First-principles data

[LAK on r²SCAN geometries] InGaZnO4 (amorphous, low density, 5.24 g/cm³), In atom (neighbours O at 2.08, 2.12, 2.16, 2.16 and 2.22 Å; nearest metal Ga at 2.89 Å; 4.59 Å from the defect) at an O vacancy (charge +1; the missing O was bonded to 1 In and 2 Zn; nearest metals Zn at 2.0 Å, In at 2.2 Å, Zn at 2.9 Å, Ga at 3.1 Å and Ga at 3.3 Å) (remark: a learned potential made the glass; it may ionize in a larger cell; this form is never the stable one in HSE06): s-like net spin within the atom's PAW radius = 0.016 electrons, p component of the local spin magnetization in the PAW sphere = 0.004 electrons, d spin density integrated over the atom's PAW sphere = 0.000 electrons